Simulation summary

1. CoLa2MgY (P4/mmm, tetragonal): r2SCAN meta-GGA mean Bader basin volume V_Bader of La 29.7 Å³, mean Bader basin volume V_Bader of Y 24.5 Å³, mean Bader basin volume V_Bader of Mg 42.1 Å³, mean Bader basin volume V_Bader of Co 24.8 Å³
2. Hf4NbTi3 (Pmm2, orthorhombic): r2SCAN meta-GGA mean Bader basin volume V_Bader of Hf 20.5 Å³, mean Bader basin volume V_Bader of Ti 17.2 Å³, mean Bader basin volume V_Bader of Nb 25.6 Å³
3. YCr2Si2 (I4/mmm): r2SCAN meta-GGA mean Bader basin volume V_Bader of Y 15.2 Å³, mean Bader basin volume V_Bader of Cr 13.6 Å³, mean Bader basin volume V_Bader of Si 21.2 Å³
4. MgPd4Sc3 (I4/mmm, tetragonal): r2SCAN meta-GGA mean Bader basin volume V_Bader of Sc 10.7 Å³, mean Bader basin volume V_Bader of Mg 5.9 Å³, mean Bader basin volume V_Bader of Pd 25.3 Å³
5. GeSiY2Zn2 (Pmmn, orthorhombic): r2SCAN meta-GGA mean Bader basin volume V_Bader of Y 16.4 Å³, mean Bader basin volume V_Bader of Zn 18.6 Å³, mean Bader basin volume V_Bader of Ge 25.4 Å³, mean Bader basin volume V_Bader of Si 23.9 Å³
6. O8Se3Zn2 (C2/c, monoclinic): r2SCAN meta-GGA mean Bader basin volume V_Bader of Zn 9.3 Å³, mean Bader basin volume V_Bader of Se 16.2 Å³, mean Bader basin volume V_Bader of O 14.5 Å³
7. Ca2Mg6Zn3 (P-62m, hexagonal): r2SCAN meta-GGA mean Bader basin volume V_Bader of Ca 16.9 Å³, mean Bader basin volume V_Bader of Mg 15.1 Å³, mean Bader basin volume V_Bader of Zn 47.1 Å³
8. AuInSr4 (C2/c, monoclinic): r2SCAN meta-GGA mean Bader basin volume V_Bader of Sr 28.7 Å³, mean Bader basin volume V_Bader of Au 51.4 Å³, mean Bader basin volume V_Bader of In 73.9 Å³
9. AuCa2Ga (Amm2, orthorhombic): r2SCAN meta-GGA mean Bader basin volume V_Bader of Ca 15.7 Å³, mean Bader basin volume V_Bader of Au 38.5 Å³, mean Bader basin volume V_Bader of Ga 33.1 Å³
10. CaCoF6Sr (P-31c, trigonal): r2SCAN+U mean Bader basin volume V_Bader of Sr 17.8 Å³, mean Bader basin volume V_Bader of Ca 11.8 Å³, mean Bader basin volume V_Bader of Co 9.3 Å³, mean Bader basin volume V_Bader of F 16.8 Å³
11. Tc2C (P63/mmc): r2SCAN meta-GGA mean Bader basin volume V_Bader of Tc 12.7 Å³, mean Bader basin volume V_Bader of C 8.3 Å³
12. CH8BeF4LiNO (P21/c, monoclinic): r2SCAN+rVV10 mean Bader basin volume V_Bader of F 15.3 Å³
13. Y3Ag4 (I4/mmm): r2SCAN meta-GGA mean Bader basin volume V_Bader of Y 19.0 Å³, mean Bader basin volume V_Bader of Ag 25.5 Å³
14. Bi2FLaO4 (P4/mmm, tetragonal): r2SCAN meta-GGA mean Bader basin volume V_Bader of La 17.4 Å³, mean Bader basin volume V_Bader of Bi 21.0 Å³, mean Bader basin volume V_Bader of O 13.6 Å³, mean Bader basin volume V_Bader of F 19.2 Å³
15. AgPd4Sr (F-43m, cubic): r2SCAN meta-GGA mean Bader basin volume V_Bader of Sr 16.4 Å³, mean Bader basin volume V_Bader of Pd 18.6 Å³, mean Bader basin volume V_Bader of Ag 19.9 Å³
16. Rh3Si2Sr (Imma, orthorhombic): r2SCAN meta-GGA mean Bader basin volume V_Bader of Sr 17.0 Å³, mean Bader basin volume V_Bader of Rh 19.2 Å³, mean Bader basin volume V_Bader of Si 12.0 Å³
17. zinc orthotitanate (Fd-3m, cubic): r2SCAN meta-GGA mean Bader basin volume V_Bader of Zn 8.4 Å³, mean Bader basin volume V_Bader of Ti 8.3 Å³, mean Bader basin volume V_Bader of O 12.5 Å³
18. Pr2(C2O4)3·6H2O (P-1, triclinic): r2SCAN+rVV10 mean Bader basin volume V_Bader of Pr 16.2 Å³, mean Bader basin volume V_Bader of H 1.8 Å³, mean Bader basin volume V_Bader of C 5.1 Å³, mean Bader basin volume V_Bader of O 16.5 Å³
19. C16H14O4S2 (P-1, triclinic): r2SCAN+rVV10 mean Bader basin volume V_Bader of C 9.8 Å³, mean Bader basin volume V_Bader of H 6.2 Å³, mean Bader basin volume V_Bader of O 16.3 Å³, mean Bader basin volume V_Bader of S 24.5 Å³
20. CoCr2Mn (F-43m, cubic): r2SCAN meta-GGA mean Bader basin volume V_Bader of Cr 12.0 Å³, mean Bader basin volume V_Bader of Mn 12.1 Å³, mean Bader basin volume V_Bader of Co 13.7 Å³
21. Pt3SnSr2Zn4 (P-4m2, tetragonal): r2SCAN meta-GGA mean Bader basin volume V_Bader of Sr 18.2 Å³, mean Bader basin volume V_Bader of Pt 27.1 Å³, mean Bader basin volume V_Bader of Zn 15.3 Å³, mean Bader basin volume V_Bader of Sn 23.6 Å³
22. BePTa2 (P21/m, monoclinic): r2SCAN meta-GGA mean Bader basin volume V_Bader of Ta 14.9 Å³, mean Bader basin volume V_Bader of Be 5.1 Å³, mean Bader basin volume V_Bader of P 18.5 Å³
23. Na4Se4Sn (P-421c, tetragonal): r2SCAN+rVV10 mean Bader basin volume V_Bader of Na 10.4 Å³, mean Bader basin volume V_Bader of Sn 20.7 Å³, mean Bader basin volume V_Bader of Se 43.8 Å³
24. In4Sr (C2/m, monoclinic): r2SCAN meta-GGA mean Bader basin volume V_Bader of Sr 21.4 Å³, mean Bader basin volume V_Bader of In 30.3 Å³